First-principles data

formula, space group, case, method, remark, result
tetragonal TiCoNi₂, #123, +1% biaxial strain in the (001) plane, PBEsol, -, orbital magnetic moment μL of the most magnetic species 0.029 μ_B; energy difference ΔE with respect to the unstrained lattice 2.142 meV/atom; direction-averaged in-plane stress σip (positive for tension) 3.024 GPa
tetragonal Co₃Al₄, #139, -0.75% biaxial strain in the (001) plane, r²SCAN, doubtful, orbital magnetic moment μL of the most magnetic species 0.041 μ_B; energy difference ΔE with respect to the unstrained lattice 0.979 meV/atom; direction-averaged in-plane stress σip (positive for tension) -1.601 GPa
FeCo2Cd, P4/mmm, -, PBEsol, -, orbital magnetic moment μL of the most magnetic species 0.064 μ_B
trigonal MnS₂, #164, -, rev-vdW-DF2, -, orbital magnetic moment μL of the most magnetic species 0.001 μ_B
CoNiCu, P3m1, at 8 GPa, PBEsol, -, orbital magnetic moment μL of the most magnetic species 0.062 μ_B
tetragonal MnCoAl₂, #123, -, PBEsol, -, orbital magnetic moment μL of the most magnetic species 0.020 μ_B
CuAl2-type FeGe₂, -, -, r²SCAN, doubtful, orbital magnetic moment μL of the most magnetic species 0.027 μ_B
Fe2Al3, P-3m1, -, PBEsol, not the ground state, orbital magnetic moment μL of the most magnetic species 0.073 μ_B; Hill-averaged Poisson ratio 0.291; longitudinal sound speed in the polycrystalline material 6.600 km/s; polycrystalline transverse sound velocity 3.583 km/s; elastic-constant Debye temperature TD 492.9 K
ScMnPb, P4/nmm, -, LDA, -, orbital magnetic moment μL of the most magnetic species 0.041 μ_B; Hill-averaged Poisson ratio 0.337; longitudinal sound speed in the polycrystalline material 3.998 km/s; polycrystalline transverse sound velocity 1.982 km/s; elastic-constant Debye temperature TD 248.6 K
orthorhombic VMnCoNi, #47, -, PBEsol, doubtful, orbital magnetic moment μL of the most magnetic species 0.014 μ_B; isotropic shear modulus μ (Hill approximation) 124.4 GPa; isotropic Young's modulus in the Voigt–Reuss–Hill (VRH) scheme 315.0 GPa; Hill-averaged Poisson ratio 0.267; longitudinal sound speed in the polycrystalline material 6.754 km/s; polycrystalline transverse sound velocity 3.811 km/s
tetragonal BaYMn₄P₄, #123, at 4.5 GPa, r²SCAN, doubtful, orbital magnetic moment μL of the most magnetic species 0.023 μ_B
MnCoFe2, P4/mmm, +1.5% uniaxial strain along [001], PBEsol, -, orbital magnetic moment μL of the most magnetic species 0.049 μ_B; energy difference ΔE with respect to the unstrained lattice 1.098 meV/atom; uniaxial stress (tension positive) 2.130 GPa
bcc Fe, Im-3m, "-2.4% uniaxial strain along [111], other dimensions held", PBEsol, -, orbital magnetic moment μL of the most magnetic species 0.042 μ_B; energy difference ΔE with respect to the unstrained lattice 9.131 meV/atom; uniaxial stress (tension positive) -11.47 GPa
tetragonal MnCdAl₂, #139, on the lattice of MnGaAl2, r²SCAN, doubtful, orbital magnetic moment μL of the most magnetic species 0.009 μ_B
tetragonal FeNi₂Ga, #123, -, PBEsol, -, orbital magnetic moment μL of the most magnetic species 0.088 μ_B
Co2AlCu, P4mm, -, LDA, -, orbital magnetic moment μL of the most magnetic species 0.055 μ_B